First-principles data

r²SCAN predicts that an In atom (bonded to 5 O; 3.01 Å from the defect) at an O vacancy (charge 0; the missing O was bonded to 1 In and 2 Ga; nearest metals Ga at 1.9 Å, In at 2.2 Å, Ga at 3.0 Å, In at 3.0 Å and Zn at 3.5 Å) in amorphous InGaZnO4 (remark: such values missed their lab check, which had only other elements; a learned potential made the glass; includes a lasting rearrangement of the glass) has an indium-115 quadrupolar coupling C_Q of -83 MHz and an EFG tensor asymmetry of 0.55.

rev-vdW-DF2 gives Co(CO) on the Co/Si-terminated CoSi(100) surface at an initial Si adatom coverage of 12.8 nm⁻² (1.17 nm² cell) (remark: this method missed its lab check on clean surfaces) a formation energy taking Co(s), CH₄(g), H₂O(g) and H₂(g) as the reference states of 0.74 eV and a change in adsorption energy relative to the clean surface (positive = weaker binding) of -0.95 eV.

DD-PBE0 on HSE06 geometries predicts that the tantalum interstitial (Taᵢ) in beta-Si₃N₄ (charge -2, spin 1/2, about C1 symmetry, nucleus: Ta with 5 N at 2.39 to 2.69 Å and 3 Si at 2.46 to 2.70 Å, part of the defect and with the most spin) (remark: a lower, rearranged state exists) has a N↑ − N↓ in the atom's Voronoi cell of 0.782 electrons.

RPBE-D3//r2SCAN+rVV10 gives Cr(CO)₆ on a Si(100)-(2×1) slab whose dimer atoms each carry one H (coverage 0.85 per nm², intact) (remark: not checked against measurements) an adsorption energy (negative if bound) of -0.38 eV.

r²SCAN gives the 18 O atoms (those within 4 Å of the defect) at an O vacancy holding one H (charge -1; as H on metal; the missing O was bonded to 1 Ga and 2 Zn; nearest metals Zn at 1.6 Å, Zn at 1.7 Å, Zn at 2.1 Å, Zn at 2.2 Å and Zn at 3.3 Å) in amorphous indium gallium zinc oxide with an atomic ratio of In:Ga:Zn = 1:1:4 (remark: not checked against measurements; a learned potential made the glass; it may ionize in a larger cell; metals trap two of the electrons, and in HSE06 such forms are almost never as stable as charge +1; includes a lasting rearrangement of the glass; without the cell's charged background, about 0.2 eV higher per unit of positive charge) a mean initial-state chemical shift in O 1s binding energy with respect to the same sites in the defect-free host of -0.04 eV.

scalar-relativistic r2SCAN predicts that the isolated neutral O–Na diatomic system (lowest electronic state found, spin-unrestricted) has a number of spin-up minus spin-down electrons with the atoms 1.4 Å apart of 1, a number of spin-up minus spin-down electrons with the atoms 1.5 Å apart of 1 and a number of spin-up minus spin-down electrons with the atoms 1.6 Å apart of 1.

HSE06 predicts that sulfur incorporated on the oxygen sublattice (SO) in Dy₂O₃ [Ia-3, #206] (remark: the host's gap may be too narrow; 4f levels left out) has a (+2/+4) thermodynamic transition level above the valence band edge of 0.98 eV, a (+2/+4) thermodynamic transition level below the conduction band edge of 4.49 eV, a (0/+2) thermodynamic transition level above the valence band edge of 1.70 eV, a (0/+2) thermodynamic transition level below the conduction band edge of 3.77 eV, a (-1/0) thermodynamic transition level above the valence band edge of 5.18 eV and a (-1/0) thermodynamic transition level below the conduction band edge of 0.29 eV.

GGA-PBEsol gives randomly distributed Ni vacancies in AlNi [Pm-3m, #221] (2.8 per 100 lattice sites, or 6% of the Ni sites) a shortest Ni–Ni distance of 2.76 Å, a minimum Ni–Al nearest-neighbor distance of 2.43 Å and a shortest Al–Al distance of 2.70 Å.

rev-vdW-DF2 gives Zn in place of one Co atom 1.9 Å below the ferromagnetic Co(0001) surface a Δz of Zn from the topmost clean-surface atoms (positive outward) of -1.96 Å, a displacement Δr of Zn from its nominal lattice site of 0.02 Å, a d_min(Zn–Co) of 2.49 Å, a Bader charge of the zinc atom of 0.15 e, a change in the slab's magnetic moment of -2.5 μB and a largest host-lattice atomic displacement u_max of 0.06 Å.

r²SCAN predicts that N on O's site in amorphous In-Ga-Zn oxide (In:Ga:Zn = 2:1:1) (charge 0, with N bonded to Ga at 1.90 Å, Ga at 1.91 Å, Ga at 1.96 Å, Zn at 2.39 Å) (remark: a learned potential made the glass) has a Bader partial charge on that nitrogen of -1.24 e.

PBE0-D3(BJ) on r2SCAN+rVV10 geometries predicts that one HCl molecule in borophosphosilicate glass with three B and two P to 14 Si (modelled as Si28B6P4O75) (at one cell's lowest site, centred 3.07 Å from the nearest atom of the undisturbed glass, closest contact H to O 1.88 Å) (remark: not checked against measurements; the glass is a bond-switching model; for the intact gas, which may also react with the glass) has a solution energy (relative to the free gas, negative if bound) of -0.40 eV.

PBEsol ΔSCF on r2SCAN+rVV10 geometries gives a Cl atom (in Cl3H2Hf2O3; bonded to Hf; accepting an H bond from O; one of 3 alike) of the adsorbed product of the step Hf-O-H* + HfCl4 → Hf-O-HfCl3* + HCl (earlier: HfCl4 binds at O-H and loses Cl as HCl, then H2O replaces the grafted group's Cl with OH, releasing HCl (three times)) on low-cristobalite SiO₂ (101) facet terminated by single silanols at 4.9/nm² (coverage 0.61 per nm²) (remark: not checked against measurements; the product may have lower forms) a Cl 2p3/2 CLS vs. Hf-bonded Cl in gas-phase HfCl₄ of -1.43 eV.

optB88-vdW//rev-vdW-DF2 predicts that an adlayer of atomic Cl on Ni/Si-terminated NiSi(010) (axes b < a < c) (1.16 nm² cell) (remark: not checked against measurements) has an average formation energy per adsorbate at a coverage of 0.9 nm⁻², relative to gas-phase Cl₂ of -2.22 eV, an average formation energy per adsorbate at a coverage of 3.5 nm⁻², relative to gas-phase Cl₂ of -2.21 eV, an average formation energy per adsorbate at a coverage of 5.2 nm⁻², relative to gas-phase Cl₂ of -2.16 eV, an average formation energy per adsorbate at a coverage of 6.9 nm⁻², relative to gas-phase Cl₂ of -2.03 eV, an average formation energy per adsorbate at a coverage of 8.7 nm⁻², relative to gas-phase Cl₂ of -1.89 eV and an average formation energy per adsorbate at a coverage of 10.4 nm⁻², relative to gas-phase Cl₂ of -1.71 eV.

r2SCAN+rVV10 on r2SCAN geometries predicts that the recoil ejection of SiF from the surface of Si0.5Ge0.5(100)-(2×1), with one H on each dimer atom, then modified (H replaced by F: 3.3 per nm²) (kick along the outward normal to the group SiF as a whole, which has 3 Si-Ge bonds to the surface and whose Si lies 1.52 Å below the highest atom, 1.22 nm² cell at 0 K) (remark: not checked against measurements) has a neutral SiF removal energy at frozen geometry of 6.02 eV.

r²SCAN gives Hf₀.₂₅Zr₀.₇₅O₂:Ge (Pca2₁, Ge on 3.12% of cation sites) (stress-free, one quasi-random Zr24Hf7GeO64 cell) a mean static relative permittivity at constant strain of 25.3, a static dielectric constant for E ∥ a (long axis), clamped cell of 21.0, a static dielectric tensor component ε_22 at constant strain of 27.7 and a static dielectric constant along the polar c axis at fixed strain of 27.3.

r2SCAN+rVV10 predicts that Pca21-phase HfO₂ with calcium on 3.12% of its cation sites, 1.56% of its O sites vacant to compensate and a further 1.56% vacant without compensation (stress-free, one quasi-random Hf31CaO62 cell) has an effective coordination number (ECN) of Ca of 5.9, an average bond length of Ca of 2.289 Å, an effective coordination number (ECN) of Hf of 6.6, an average bond length of Hf of 2.127 Å, an effective coordination number (ECN) of O of 3.4 and an average bond length of O of 2.129 Å.

r2SCAN on HSE06 geometries gives a chlorine–vacancy defect pair (ClO–VO) in α-Al₂O₃ [R-3c, #167] (charge 0, spin 1/2, about C1 symmetry, nucleus: Al with 5 O at 1.82 to 2.06 Å, 2.56 Å from the atom with the most spin) (remark: the isotropic part lacks core polarization) a ²⁷Al Fermi contact coupling A_iso of 453 MHz and a ²⁷Al anisotropic hyperfine constant b (A∥ = a + 2b) of 22.8 MHz.

CCSD(T)//PBE0-D3(BJ) predicts that the gas-phase reaction SiH2(NMe2)2 → SiH(NMe2) + HNMe2 (remark: not checked against measurements) has a single-step barrier height in enthalpy at 298 K of 282.6 kJ mol⁻¹.

HSE06 predicts that an Al atom (bonded to 4 O at 1.74 to 1.82 Å; 4.8 Å from the defect's centre; 0.3 Å into the amorphous In3GaZn2O8 from the interface) at an O vacancy with added NH (charge +3; spin moment 1 μB; 1.0 Å into the amorphous In3GaZn2O8 from the interface) in a stack of amorphous Al2O3 on amorphous In3GaZn2O8 (remark: one small model of the interface; includes a wider rearrangement of the stack; atoms move off their sites) has an IAO-derived net atomic charge q(Al) in the ground state of 1.30 e.

transition-state theory on optB88-vdW//r2SCAN+rVV10 predicts that the reaction Mo(CO)5* + H2 → Mo(CO)4(H2)* + CO on amorphous MoO3 with 4.1 OH per nm² (a model of molybdenum's native oxide), carrying the product of Mo(CO)6 → Mo(CO)5* + CO (1.46 nm² cell, gas at 10 Pa) (remark: not checked against measurements; from a constrained structure, not a true saddle; its electronic state is in doubt; one patch of a glass that a learned potential made; the precursor's own reaction is doubtful; with estimated vibrations) has a common logarithm of the net per-site reaction rate in s⁻¹ at 150 °C, competition from other reactions ignored of -12.2, a common logarithm of the net per-site reaction rate in s⁻¹ at 250 °C, competition from other reactions ignored of -9.2, a common logarithm of the net per-site reaction rate in s⁻¹ at 350 °C, competition from other reactions ignored of -7.0 and a common logarithm of the net per-site reaction rate in s⁻¹ at 450 °C, competition from other reactions ignored of -5.5.

optB88-vdW//rev-vdW-DF2 predicts that the reaction Ni(acac)* + H* → Ni* + Hacac* on Ni(111) (Hacac: acetylacetone (enol), acac: acetylacetonate) (remark: this method puts whole depositions too far uphill) has a Δ_rE for separately adsorbed species of 0.93 eV.

r2SCAN with semicore states gives an O atom (bonded to 4 In at 2.18 to 2.32 Å) in non-crystalline In-Ga oxide of metal composition In:Ga = 3:1 (defect-free, quenched sample 2) (remark: such values missed their lab check; a learned potential made the glass) a ¹⁷O quadrupolar coupling constant C_Q of 3.41 MHz.

r²SCAN predicts that a Ti vacancy in a stack of monoclinic HfO2(010) between TiN(001) electrodes with 3.7 more O per nm² (in the electrode's outer plane at interface 1, at a site bonded to 5 N + 1 O, 9.4×10¹³ per cm²) (remark: one site in one model; not checked against measurements) has a formation energy at the electrode's Fermi level (against hcp Ti) of 4.43 eV.

HSE06 gives a fluorine–hydrogen defect pair (F_O–Hᵢ) in ZrSiO₄ [I4₁/amd, #141] (in its lowest form at each charge) (remark: not checked against measurements) a P_min (q = 0), lowest principal value of the elastic dipole tensor P_ij (P > 0 for expansion) of -1.1 eV, a middle principal value of the elastic dipole tensor P_ij at q = 0 (positive = expands the crystal) of 2.6 eV and a maximum eigenvalue of the elastic dipole tensor P_ij for q = 0 (positive = expansive) of 10.6 eV.